First-principles data

According to MS1, a neutral N interstitial in Hf2Te3 (R-3) (30-atom cell, Te-rich) (remark: doubtful: it includes the strain energy of another functional's geometry) has a formation energy of -0.7 eV.